DFT results

r2SCAN+rVV10 predicts that the band of the symmetric C-H stretch of CH3 bonded to Hf (one mode per cell) at the reacting site after the step O-H* + Hf(MeCp)2Me(OMe) → O-Hf(MeCp)Me(OMe)* + MeCpH on hydroxylated (101) face of α-cristobalite SiO2 with 4.9 OH nm⁻² present as single silanols (A_cell = 1.6 nm²) (remark: the product may have lower forms) has an average length of the stretching bonds of 1.097 Å and a Cartesian spring constant between the bonded atoms along the internuclear axis of 29.4 eV/Å².